DFT results

According to r2SCAN+rVV10, Cu2ZnSiTe4(001) grown on AcOCl(001) has a work of separation of 0.47 J/m², a shortest distance across of 2.40 Å and an interface dipole of 0.13 eV.
According to r2SCAN+rVV10, In(101) on a Sc2Si2O7(110) (thortveitite type) substrate (remark: this method failed a lab check: a work of adhesion's change between two substrates) has a work of separation of 0.40 J/m², a work of adhesion (at most twice the metal's surface energy) of 0.40 J/m² and a contact angle of 103 degrees.
At the r2SCAN+rVV10 level, InGaSb2(100) [zincblende (110)] grown on Ga2AsP(112) [zincblende (110)] shows a work of separation of 0.74 J/m², a shortest distance across of 2.41 Å and an interface dipole of -0.36 eV.
According to r2SCAN+rVV10, Cu2CdSnTe4(101) grown on tetragonal ZrO2(101) has a work of separation of 0.66 J/m², a shortest distance across of 1.97 Å and an interface dipole of 0.94 eV.
According to r2SCAN+rVV10, Fm-3m Pt(111) on Pm-3m TaIr3(111) has a work of separation of 5.20 J/m², a shortest distance across of 2.73 Å and a contact potential of 0.45 eV.
According to r2SCAN+rVV10, Th3N4(0001) grown on SrIn2O4(001) has a work of separation of 1.39 J/m², a shortest distance across of 2.30 Å and an interface dipole of 1.02 eV.
At the r2SCAN+rVV10 level, Ag3Sn(001) grown on TaTe2(20-1) shows a work of separation of 0.61 J/m², a shortest distance across of 2.77 Å and a contact potential of -0.54 eV.
At the r2SCAN+rVV10 level, Fm-3m ThP(100) on R3m GeTe(11-20) (remark: this method failed a lab check: work of separation) shows a work of separation of 1.14 J/m².